DFT results

According to r2SCAN, As_N in orthorhombic N2 O1 Si2 (#36) has a distance from the As atom to its nearest neighbour, Si (charge -2) of 2.20 Å and a displacement of the As atom from the lattice site (charge -2) of 2.26 Å.
According to r2SCAN, As_Ga–V_Ga in ZB GaAs (charge state -1) has a Bader charge of As (one atom 1.2 Å from the defect's centre) of -0.24 e, a Bader charge of As (one atom 2.0 Å from the defect's centre) of 0.06 e, a Bader charge of As (mean over 2 atoms 3.0 Å from the defect's centre) of -0.52 e, a Bader charge of As (mean over 2 atoms 3.2 Å from the defect's centre) of -0.45 e, a Bader charge of Ga (mean over 2 atoms 3.3 Å from the defect's centre) of 0.63 e and a Bader charge of Ga (mean over 2 atoms 3.4 Å from the defect's centre) of 0.62 e.
At the r²SCAN+rVV10//rev-vdW-DF2 level, *AlHCl2 → *AlCl2 + *H over Ir(111) (remark: the same calculation in rev-vdW-DF2 missed its lab check; a bond is so stretched that an adsorbate may be little more than its pieces) shows an activation barrier from the adsorbed reactant of 0.21 eV.
According to CCSD(T)//ωB97X-D3(BJ), the gas-phase dissociative electron attachment e⁻ + Bi(NMe2)2 → Bi(NMe2)⁻ + NMe2 (remark: not checked against measurements) has a thermochemical threshold energy at 0 K of 0.37 eV.